crystal; symmetry; method; formation energy from the elements [eV per atom]
cubic Ta₃TiC₄; Pm3̄m, cubic; r2SCAN meta-GGA; -0.85
rhombohedral B₅NAs₂Sb₂; R3m, rhombohedral; GGA-PBEsol; 0.40
orthorhombic Mn₅Al; Cmmm, orthorhombic; PET-OMat-S (machine-learned potential); -0.11
trigonal Hf₂Ni₄ZnAl; P3̄m1, trigonal; r2SCAN meta-GGA; -0.54